Simulation summary

According to RPBE, the Σ49 (9-14)[11-2] symmetric tilt grain boundary in fcc Al (remark: not checked against measurements) has a W_sep of 1.32 J m-2.
At the r2SCAN level, the Σ17 (334)[1-10] symmetric tilt grain boundary in CsCl-type RuAl (remark: not checked against measurements) shows a W_sep of 4.07 J m-2.
At the r2SCAN level, the Σ41 (443)[1-10] symmetric tilt grain boundary in diamond-cubic Si (remark: not checked against measurements) shows a W_sep of 2.80 J m-2.
According to RPBE, the Σ21 [11-2] symmetric tilt grain boundary with a (4-21) boundary plane in fcc copper (remark: not checked against measurements) has a W_sep of 2.04 J m-2.
At the r2SCAN level, a Σ13 symmetric tilt grain boundary with boundary plane (510) and tilt axis [001] in CsCl-type IrAl (remark: not checked against measurements; the work of separation may be too high; may not be converged) shows a W_sep of 3.94 J m-2.
At the RPBE level, the Σ3 (11-1)/(-1-15) [1-10] asymmetric tilt GB in bcc Ta (remark: not checked against measurements) shows a W_sep of 4.54 J m-2.
At the PBEsol level, the fcc Ir(111)/C/fcc Ir(111) junction with 12.1 C atoms per nm² (bottom-up layer sequence, 0° between close-packed rows, leads aligned with one another) (remark: the same calculation in r2SCAN missed its lab check; an idealized interface; a lower structure may exist) shows a work of separation at the weakest cut of 3.30 J m-2.
According to RPBE, the bcc Mo(110) / 35.6 O atoms per nm² / bcc Mo(110) junction (listed from the bottom up, close-packed rows parallel) (remark: the same calculation in r2SCAN missed its lab check; an idealized interface; the parted faces rebuild; a lower structure may exist) has a work of separation at the weakest cut of 0.17 J m-2.
At the PBEsol level, the fcc Rh Σ9 (114)[1-10] symmetric tilt GB (remark: not checked against measurements) shows a W_sep of 4.74 J m-2.
According to PBEsol, (10-14)[1-210] STGB in hcp Zr (remark: not checked against measurements; the work of separation may be too high; may not be converged; may depend on the cell's size; the boundary is a wide layer) has a W_sep of 3.24 J m-2.
At the PBEsol level, the boundary between matrix and twin for (211) twinning in C11b-phase MoSi₂ (remark: not checked against measurements) shows a W_sep of 3.60 J m-2.
At the r2SCAN level, the Σ7 (21-30) twin boundary in WC-type WC (remark: not checked against measurements) shows a W_sep of 5.05 J m-2.
At the PBEsol level, the Si-terminated fluorite NiSi2(111) / 8 F atoms per nm² / Si-terminated fluorite NiSi2(111) junction (listed from the bottom up, close-packed rows parallel, the two leads twinned) (remark: the same calculation in r2SCAN missed its lab check; an idealized interface; a lower structure may exist) shows a work of separation at the weakest cut of 0.38 J m-2.
According to RPBE, the Σ13 (52-70)[0001] symmetric tilt grain boundary in hcp Ru (remark: not checked against measurements) has a W_sep of 4.26 J m-2.
At the PBEsol level, the B20-CoSi(001)/C (7.8 nm⁻²)/B20-CoSi(001) structure (written bottom/top, parallel close-packed rows) (remark: the same calculation in r2SCAN missed its lab check; an idealized interface; a lower structure may exist) shows a work of separation at the weakest cut of 3.33 J m-2.
At the RPBE level, the C49-ZrSi₂(001)/O (7.3 nm⁻²)/C49-ZrSi₂(001) structure (written bottom/top, parallel close-packed rows) (remark: the same calculation in r2SCAN missed its lab check; an idealized interface; the parted faces rebuild; a lower structure may exist) shows a work of separation at the weakest cut of 0.79 J m-2.
At the RPBE level, the C54 TiSi2(001) / 7.7 O atoms per nm² / bcc Mo(110) junction (bottom-to-top sequence, commensurate at 4:11 surface unit cells, largest strain 2%, close-packed rows of consecutive crystals misoriented by 13°, indexed with a < b < c) (remark: the same calculation in r2SCAN missed its lab check; an idealized interface; the parted faces rebuild; a lower structure may exist) shows a work of separation at the weakest cut of 1.24 J m-2.
According to PBEsol, the Σ5 (430)/(100)[001] asymmetric tilt grain boundary in rock-salt MgO (remark: not checked against measurements) has a W_sep of 1.03 J m-2.
According to r2SCAN, the Σ3 (112)[1-10] symmetric tilt grain boundary in fluorite CoSi2 (remark: not checked against measurements; may include another fault beside the boundary; a lower structure may exist) has a W_sep of 3.52 J m-2.
According to PBEsol, the Σ13 (431)[-111] symmetric tilt grain boundary in bcc Fe (remark: not checked against measurements; the boundary has opposed moments; the cleaved cell has opposed moments) has a W_sep of 4.73 J m-2.
At the r2SCAN level, the Σ57 [1-10](227) symmetric tilt GB in body-centered cubic tungsten (remark: not checked against measurements) shows a W_sep of 5.28 J m-2.
At the PBEsol level, the (40-45) twin boundary in WC-type TaN (remark: not checked against measurements; a lower structure may exist; the cut leaves faces that lie above the crystal's plain ones) shows a W_sep of 4.76 J m-2.
According to RPBE, the Σ41 (443)[1-10] symmetric tilt grain boundary in CsCl-type RhAl (remark: not checked against measurements; a lower structure may exist) has a W_sep of 2.53 J m-2.
At the RPBE level, (30-31)[1-210] STGB in hcp Re (remark: not checked against measurements; may depend on the cell's size) shows a W_sep of 4.61 J m-2.